* [Sn(C₂H₃O₂)₂(H₂O)₂](aq), seesaw, singlet, ligand bound by 2 carboxyl O; ligand, in any protonation state: acetate: B3LYP-D4/C-PCM with 12 explicit outer waters average bond distance between Sn and the carboxyl O of the ligand 2.221 angstrom, mean Sn–O(aqua) distance 2.502 angstrom, H-bond count with outer waters (solute as donor) 3, nHB accepted from outer-shell waters 5